Computed values

compound, system, functional, remark, isotropic part of the ¹¹⁵In hyperfine interaction [MHz], "axial component of the ¹¹⁵In hyperfine tensor, (A∥ − a_iso)/2 [MHz]"
c-In2O3, "substitutional titanium impurity at the indium site next to a substitutional magnesium impurity at the indium site, charge +1, spin 1/2, on the In site with 6 O at a mean 2.18 Å and the In site with 6 O at a mean 2.19 Å, about C1 symmetry, nucleus: In with 6 O at 2.15 to 2.32 Å, 3.65 Å from the atom with the most spin", HSE06, "a lower, rearranged state exists; the isotropic part lacks core polarization", -21.2, -0.80
zinc-blende InP, "phosphorus vacancy next to a substitutional carbon impurity at the phosphorus site, charge +1, spin 1/2, about Cs symmetry, nucleus: In with 4 P at 2.55 to 2.59 Å, 4.11 Å from the atom with the most spin, mean of 2 alike", PBEsol on HSE06 geometries, this charge is never the stable one; the isotropic part lacks core polarization, 56.5, 3.30